We ran transition-state theory on RPBE//r2SCAN+rVV10 on the reaction AsH2* → AsH* + H* (decomposition of an adsorbed fragment; the group's H moves to a surface Si atom that is two bonds from its site, and its As atom bonds to a surface Si atom that is two bonds from its site) at the two atoms of one dimer (Si-AsH2 and Si-H) on otherwise adsorbate-free Si(001)-(2×1) (lateral cell area of 2.36 nm²) (remark: r2SCAN+rVV10 missed its lab check on barriers; a bare dimer is flat rather than buckled in some state; a spin crossing wasn't calculated) and found that its log10 of the rate constant of crossing the barrier in s⁻¹ (400 °C) is 6.3, its log10 of the rate constant of crossing the barrier in s⁻¹ (600 °C) is 7.8, its log10 of the rate constant of crossing the barrier in s⁻¹ (800 °C) is 8.7 and its log10 of the rate constant of crossing the barrier in s⁻¹ (1000 °C) is 9.4. We ran transition-state theory on HSE06-D3(BJ)//r2SCAN+rVV10 on the reaction Ge2H6(g) → GeH3* + GeH3* (dissociative adsorption; the two halves go to facing atoms of two dimer rows) at whichever two nearby dimer atoms give the lowest path (bare Ge and bare Ge) on clean Ge-terminated Si(001)-(2×1) (three Ge layers) (lateral cell area of 2.36 nm²) (remark: r2SCAN+rVV10 missed its lab check on barriers) and found that its log10 of the rate constant of crossing the barrier in s⁻¹ (from the adsorbed state, 800 °C) is 9.0 and its log10 of the rate constant of crossing the barrier in s⁻¹ (from the adsorbed state, 1000 °C) is 9.5. When the etch step (*NH)3SiF + HF(g) + H2O(g) → (*NH)2SiF2 + *NH2 + H2O(g) (HF breaking the Si-N back bond, with H2O as the proton's relay; NH in place of three of the site's O neighbours) on hydroxylated (101) surface of α-cristobalite SiO2 with 4.9 single silanol groups nm⁻² (A = 1.63 nm² per surface cell) is calculated with transition-state theory on ωB97M-V//r2SCAN+rVV10 (remark: r2SCAN+rVV10 missed its lab check on barriers; a lower path may exist), the log10 of the rate constant of crossing the barrier in s⁻¹ (from the adsorbed state, 25 °C) is -11.2, the log10 of the rate constant of crossing the barrier in s⁻¹ (from the adsorbed state, 250 °C) is -1.5 and the log10 of the rate constant of crossing the barrier in s⁻¹ (from the adsorbed state, 600 °C) is 3.5.